Calculated properties

HISS predicts that Ni_{La} in A-type La2O3 (net magnetization 2 μB (q = -1), 1 μB (q = -2), metastable geometry for q = -1) (remark: it has rearranged away from the named sites; the host also self-traps holes; such barriers missed their lab check, and real ones can be far lower) has a classical hole trapping barrier from configuration-coordinate potential energy curves, defect charge -2 before capture of 1.47 eV and a Marcus-theory energy barrier to hole capture, initial charge -2 of 1.29 eV. harmonic transition-state theory on r2SCAN+rVV10//rev-vdW-DF2 gives Mo(CO)6(ads) → Mo(CO)5(ads) + CO(ads) on Si-terminated MoSi2(112) (tetragonal phase) precovered with 3.6×10¹⁴ N(CH3)2 per cm² (simulation cell of 1.65 nm² in the surface plane) (remark: the same calculation in rev-vdW-DF2 missed its lab check on clean surfaces' barriers; may be too fast, as any rise to the separated fragments isn't counted) a log10 of the forward rate coefficient in s⁻¹ at 200 °C of -4.3, a log10 of the forward rate coefficient in s⁻¹ at 300 °C of -2.0, a log10 of the forward rate coefficient in s⁻¹ at 400 °C of -0.4 and a log10 of the probability of reaction per impinging gas molecule at 300 °C, provided the layer does not block it of -14.8. LAK on r2SCAN geometries predicts that an O atom (bonded to 3 In; 3.32 Å from the defect) at interstitial H (charge -1; as H on metal; nearest metals In at 1.9 Å, In at 1.9 Å, In at 2.8 Å, Ga at 3.0 Å and Ga at 3.1 Å) in amorphous mixed oxide of indium, gallium and zinc in the atomic proportions 2:3:1 (remark: such values missed their lab check; a learned potential made the glass; usually not the lowest form at this charge; includes a lasting rearrangement of the glass) has a ¹⁷O QCC (C_Q) of 4.54 MHz. DFT-r2SCAN predicts that oxygen vacancy with incorporated nitrogen near the interface between amorphous Al2O3 and the amorphous InGaZnO4 beneath it (z = 2.0 Å into amorphous Al2O3, with z = 0 at interface 1) (remark: one site in one model; shallow levels aren't counted; the defect moves or rebonds away from this site; includes a wider rearrangement of the stack; a more oxidized form may be more stable) has a stable defect charge at EF − EV = 0, with EV that of a-InGaZnO4 of 5 e. r2SCAN molecular dynamics gives a recoiling P atom in InP (F-43m) (bonded to 4 In, 144-atom cell at 0 K, kicked along [0.75 0.4 1], 54° from pointing at a bonded neighbour, on a line that passes 1.4 Å from the P atom 3.9 Å ahead, one trajectory after a recoil of 14.3 eV) a residual In vacancy count of 0.00, a residual P vacancy count of 1, a residual misplaced atom count (interstitial, shifted or anti-site) of 1, a number of same-species replacements of 0.00 and a final PKA distance d_final from its starting site of 5.9 Å. HSE06 on r2SCAN geometries predicts that MgZnO2 in space group Pmc2₁ doped to 1.3×10²¹ cm⁻³ with Sn on the Zn sublattice (6.25% of sites) (neutral dopants arranged periodically in an ordered alloy, fixed undoped r2SCAN cell, without spin-orbit interaction) (remark: not checked against measurements) has a doped-to-undoped conduction band velocity ratio at the filling level for one electron per dopant, corrected for supercell band folding of 0.87, a spectral weight of the unfolded conduction band at the level corresponding to one electron per dopant of 73 %, a Sn-projected weight of the conduction band at the EF expected for one electron per dopant of 6.6 % and a projection of the pristine host conduction band onto the atom the dopant replaces, at the Fermi energy assuming one electron per dopant of 1.9 %. harmonic transition-state theory on RPBE//rev-vdW-DF2 predicts that the reaction N2O* → NO* + N* on Ir(111) precovered with 1.9 hfac per nm² (1.61 nm² cell, hfac: hexafluoroacetylacetonate) (remark: the barrier may be far too high, as the top wasn't joined to the reactant; no saddle, as the path falls straight to the products) has a log10 of the backward rate constant in site⁻¹ s⁻¹ at 300 °C and unit coverages of 0.1 and a log10 of the probability of reaction per impinging gas molecule at 300 °C, provided the layer does not block it of -11.9. r2SCAN on HSE06 geometries predicts that Ag on Zn's site next to Si on Zn's site in wurtzite ZnO (P63mc) (charge +2, spin 1/2, about C1 symmetry, nucleus: O with 3 Zn at 1.95 to 2.00 Å and 1 Ag at 2.13 Å, 2.13 Å from the atom with the most spin) has an electric quadrupole interaction constant eQV_zz/h of O-17 of -3.46 MHz and a net spin within the atom's Voronoi cell of 0.215 electrons. binary-encounter-Bethe (BEB) theory on Hartree-Fock orbitals with an ωB97M-V threshold predicts that gaseous GaO (name: gallium monoxide) (remark: not checked against measurements) has a rate coefficient for ionization by electron impact (Maxwell–Boltzmann distribution, k_BT_e = 2 eV) of 1.6e-16 m³/s, a rate coefficient for ionization by electron impact (Maxwell–Boltzmann distribution, k_BT_e = 3 eV) of 1.3e-15 m³/s, a rate coefficient for ionization by electron impact (Maxwell–Boltzmann distribution, k_BT_e = 5 eV) of 7.6e-15 m³/s and a rate coefficient for ionization by electron impact (Maxwell–Boltzmann distribution, k_BT_e = 10 eV) of 3.6e-14 m³/s. HISS gives an interstitial H atom near the interface of In0.5Ga0.5As strained in-plane to InP(001) (3.1 Å into the In0.5Ga0.5As layer from interface 1, coordination 1 As (q = +1) and 1 Ga (q = -1)) (remark: one site in one model; its depth differs with its charge; the same calculation in HSE06 missed its lab check) an effective correlation energy U_eff at charge state 0 of -0.62 eV. r2SCAN+rVV10 with HSE06 band edges gives Ru_{i} in rhombohedral Bi2Te3 (R-3m) (at the chemical-potential limit giving the lowest formation energy, Δμ(Ru) = -0.34 eV (elemental reference)) (remark: a lower state may be missing; not checked against measurements) an E_form (EF at midgap) of 1.97 eV. r2SCAN+rVV10 predicts that the ligand transfer F* + AlCl2(CH3) → Cl* + AlFCl(CH3), which hands Cl to a top La atom (originally bonded to 9 F) on LaF3(0001) (1.33 nm² cell) (remark: not checked against measurements) has an adsorption energy before reaction (negative if bound) of -2.23 eV. PBEsol ΔSCF on r2SCAN+rVV10 geometries predicts that a C atom (bonded to 3 H and C) of intact adsorbed EtNH2 on amorphous Al2O3 with 7.2 OH per nm² (coverage 0.90 per nm²) (remark: one small patch, and a learned potential made the glass; the surface is metastable, as it has a lower form) has a C 1s core-level binding energy (CLBE, from the surface's pre-adsorption vacuum level, aligned to one measured peak) of 291.01 eV. RPBE//rev-vdW-DF2 gives Si2Cl6* → SiCl2SiCl3* + Cl* on NiSi(111), Ni/Si termination, 1.9 OCH(CH3)CH2NMe2 per nm² precoverage (1.54 nm² cell, dmap: 1-dimethylamino-2-propoxide) (remark: the layer has a lower arrangement that the search missed; the saddle is mainly another motion than the bond's breaking) an apparent activation energy relative to the gas-phase reactant of 1.78 eV. LAK on r2SCAN geometries gives an O atom (bonded to 2 Ga and 1 Zn; 2.54 Å from the defect) at interstitial H (charge -1; as a hydroxyl; nearest metals Ga at 2.3 Å, Zn at 2.4 Å, Ga at 2.5 Å, Ga at 2.5 Å and Zn at 2.7 Å) in a-Ga-Zn-O (cation ratio Ga:Zn = 2:1) (remark: such values missed their lab check; a learned potential made the glass; metals trap two of the electrons; includes a lasting rearrangement of the glass) a ¹⁷O QCC (C_Q) of 4.93 MHz. r2SCAN on r2SCAN+rVV10 geometries gives a Co atom (bonded to 3 C and N, and to 2 Ru of the surface) of intact adsorbed Co(CO)3(NO) on bare Ru(0001) (coverage 0.99 per nm²) (remark: partly dissociated, with a bond stretched by over 18%) a Bader effective charge of cobalt in the ground state of 0.59 e, a Bader charge of Co with the core hole (hole charge included) of 0.43 e and a change in adsorbate Bader electron population from the ground state to the core-hole state (overestimates electron transfer) of 0.95. DD-PBE0 on HSE06 geometries predicts that the O_{N}–C_{B} complex in BN (F-43m) (charge -1, spin 1/2, about Cs symmetry, nucleus: O with 3 B at 1.46 to 1.52 Å, part of the defect, 2.1 Å from the atom with the most spin) has an isotropic part of the ¹⁷O hyperfine tensor of -46.9 MHz, an axial component of the ¹⁷O hyperfine tensor, (A∥ − A_iso)/2 of -10.7 MHz, an electric quadrupole interaction constant eQV_zz/h of O-17 of 10.1 MHz and a net spin within the atom's Voronoi cell of 0.056 electrons. DFT-r2SCAN gives the recoil ejection of Cl from the surface of H-passivated Si(110) (initially one H per top-layer Si) with HCl added at a coverage of 3.2 nm⁻² (outermost Cl atom with 1 Cl-Si bond to the surface, recoil along the outward surface normal, 1.25 nm² cell, 0 K) (remark: on a coarse k-mesh that may miss the band edges) a calculated electronic band gap of the surface slab before the recoil impulse of 2.14 eV. DFT-r2SCAN predicts that an In atom (neighbours O at 2.10, 2.10, 2.14 and 2.16 Å; H at 1.86 Å; nearest metal In at 3.10 Å; 1.86 Å from the defect) at interstitial H (charge -1; as H on metal; nearest metals In at 1.9 Å, In at 2.0 Å, Ga at 3.2 Å, Ga at 3.2 Å and In at 3.5 Å) in a-In-Ga-O (cation ratio In:Ga = 1:2) (remark: such values missed their lab check, which had only other elements; a learned potential made the glass; usually not the lowest form at this charge; includes a lasting rearrangement of the glass) has a ¹¹⁵In quadrupolar coupling constant C_Q of -214 MHz and a quadrupolar asymmetry of 0.62. DFT-HSE06 predicts that the V_{O}–As_{Ge} complex in rutile GeO2 (charge 0, spin 1/2, about Cs symmetry, nucleus: As with 5 O at 1.90 to 2.00 Å, part of the defect, 2.79 Å from the atom with the most spin) (remark: this charge is never the stable one; the isotropic part lacks core polarization; in a test radical the isotropic part was over 25% off the all-electron value) has an isotropic part of the ⁷⁵As hyperfine interaction of 2259 MHz and a ⁷⁵As anisotropic hyperfine constant b (A∥ = a + 2b) of -9.23 MHz. ωB97M-V//r2SCAN+rVV10 gives the reaction ZrBr2* + F* + SiBr4(g) → ZrBr3* + SiFBr3(g) at the added Zr atom (originally bonded to 6 F) on β-ZrF4(100) carrying one extra ZrF4 formula unit (lateral cell area of 1.54 nm²) (remark: not checked against measurements; a state may be metastable) a ligand uptake energy (negative = exothermic) of -0.20 eV. PBEsol ΔSCF on r2SCAN+rVV10 geometries gives a surface O atom (bonded to 3 Zr, and to Hf of the adsorbate; 0.8 Å below the adsorbate-free surface's top heavy atom) beside the adsorbed product of the step Hf(NMe2)3* → Hf(NMe2)2* + NMe2* (earlier: Hf(NMe2)4 dissociates at its bond to NMe2) on clean monoclinic ZrO2(-111) surface (areal coverage of 0.75 per square nanometer) (remark: its lab check passed, but had no case like this; the product may have lower forms) an O 1s core-level binding energy (CLBE, from the surface's pre-adsorption vacuum level, aligned to one measured peak) of 535.71 eV and a XPS chemical shift of O 1s from the substrate component of 0.37 eV. DD-RSH-CAM predicts that Ru_{i} in 2H-MoTe2 (P63/mmc) (remark: a lower state may be missing; this method missed its lab check) has a max. stable charge state q of 1 e and a lowest charge state that is stable of -1 e. ωB97M-V//ωB97X-D3(BJ) gives the gas-phase ion-pair formation e⁻ + Sn(tBu)(NMe2)2 → Sn(tBu)(NMe2)⁻ + NMe2⁺ (rearranged) + e⁻ (remark: not checked against measurements) a thermodynamic energy threshold E_thr at 0 K of 6.30 eV.